DFT results

SevenNet-0+D3(BJ) (machine-learned potential) predicts that a sheet of InGaSeTe in P3m1 (1 layer) has a formation energy of -0.28 eV/atom. PBE+D3(BJ) predicts that the (10-10) surface of wurtzite GaP in P63mc (6.6 Å film) has an ionization potential of 5.26 eV. Experiment gives GaP (F-43m) an ionisation energy of 6.01 eV. DFT-PBEsol gives a Si-I(0 0 1) slab (21.7 Å film, hydrogen-capped) a surface energy relative to the bulk and H2 molecules of 0.494 J/m². DFT-r2SCAN predicts that a Cd1 Li4 P2(11-20) slab in R-3m (8.7 Å film) has an ionization potential of 4.39 eV.